First-principles data

- Ag2Ba3O5 [Cmcm]: DFT (r2SCAN) bulk elastic modulus 80 GPa
- Al2Cr2V2O9 [P-3c1], (0001) surface: DFT (r2SCAN) (remark: may be polar) E_surf 2.11 J m⁻²
- H4I4NSm [P2/c]: DFT (r2SCAN) (remark: 4f moments left out) magnetic moment 0.00 μ_B/atom
- Ca3Ga3SbSi2O14 [P321]: DFT (r2SCAN) hydrogenic donor binding energy 25.8 meV, orbit radius of a donor electron in the hydrogenic model 12.8 Å, static dielectric constant for point-charge screening 22.7
- K2Li2S5Zn3 [I-4]: DD-RSH-CAM with spin-orbit coupling theoretical difference between the lowest direct and fundamental band gaps (E_dir − E_g) in DD-RSH-CAM 0.02 eV
- AlNaTe2 [I4/mcm]: DFT (r2SCAN) optical dielectric constant calculated with r2SCAN 6.62
- ClO2V [P4/n]: r2SCAN+rVV10 density 2.80 g/cc, E_coh per atom 5.11 eV/atom [measured: ClO2V (phase not stated): density 2.29 g/cm³ (293 K, pycnometry)]
- Hf3N6Na2Sc6 [P63/mmc]: r2SCAN+rVV10 (remark: the magnetic order is undecided) maximum on-site magnetic moment 0.16 μB, μ_0M_s 0.00 T, spin polarization ratio at the Fermi energy (absolute value) 0.00 %, ferromagnetic stabilization energy relative to the lowest competing magnetic order 0.0 meV per magnetic atom